Simulation summary

Q: What does RPBE//r2SCAN+rVV10 give for the reaction Ni(OiPr)2* → Ni vacancy + Ni(OiPr)2(g) at a top Ni atom (originally bonded to 5 Cl) on (10-14) facet of NiCl2 (1.44 nm² supercell) (remark: not checked against measurements)?
A: The energy required for desorption of the etch product is 0.11 eV.

Q: What does RPBE//r2SCAN+rVV10 give for the reaction Y(hfac)3* + 3 H* (on O) → Y vacancy holding 3 H + Y(hfac)3(g) at a top Y atom (originally bonded to 5 O) on clean (111) surface of bixbyite Y2O3 (1.94 nm² supercell) (remark: not checked against measurements; a state may be metastable)?
A: The energy required for desorption of the etch product is 1.14 eV.

Task: estimate the HSE06-D3(BJ)//r2SCAN+rVV10 result for the reaction Al(CH3COO)3* + 3 H* (on O) → Al vacancy holding 3 H + Al(CH3COO)3(g) at a top Al atom (originally bonded to 3 O) on uncovered amorphous Al2O3 surface (1.11 nm² supercell) (remark: not checked against measurements; one patch of a glass that a learned potential made).
Answer: energy required for desorption of the etch product 4.11 eV

Q: What does RPBE//r2SCAN+rVV10 give for the reaction InI3* → In vacancy + InI3(g) at a top In atom (originally bonded to 6 F) on InF3(01-12) (1.17 nm² cell) (remark: not checked against measurements; a state may be metastable)?
A: The energy required for desorption of the etch product is 0.32 eV.

Q: What does rev-vdW-DF2//r2SCAN+rVV10 give for the reaction Zr(C2H5)2* + 2 F* → Zr vacancy + ZrF2(C2H5)2(g) at a top Zr atom (originally bonded to 6 F) on ZrF4 (β polymorph), (100) surface (1.54 nm² supercell) (remark: not checked against measurements)?
A: The energy required for desorption of the etch product is 2.56 eV.

Task: estimate the ωB97M-V//r2SCAN+rVV10 result for the reaction Zr(OiPr)3* + F* → Zr vacancy + ZrF(OiPr)3(g) at a top Zr atom (originally bonded to 6 F) on ZrF4 (β polymorph), (100) surface (1.54 nm² supercell) (remark: not checked against measurements; a state may be metastable).
Answer: energy required for desorption of the etch product 4.13 eV

Task: estimate the RPBE//r2SCAN+rVV10 result for the reaction Hf(C2H5)3* + F* → Hf vacancy + HfF(C2H5)3(g) at a top Hf atom (originally bonded to already come out onto the surface, 6.3 Å from its site, and has 6 F) on HfO2(-111) (monoclinic, fluorinated surface, 18.3 F/nm²) (reconstructed surface, 1.31 nm² cell) (remark: not checked against measurements; the surface has many rebuilt forms, and lower ones may exist; the surface is metastable, as it has a lower form).
Answer: energy required for desorption of the etch product 0.50 eV

Task: estimate the rev-vdW-DF2//r2SCAN+rVV10 result for the reaction Al(en)* + 3 F* → Al vacancy + AlF3(en)(g) (en = ethylenediamine) at a top Al atom (originally bonded to 5 F) on α-AlF3(01-12) (CN = 5 site) (1.92 nm² supercell) (remark: not checked against measurements).
Answer: energy required for desorption of the etch product 5.83 eV